Calculated properties

Calculations on the (100) surface of CsCNSe (Pnma) (4.0 Å film) with SCAN+rVV10 yield a theoretical Eg^dir of 4.467 eV.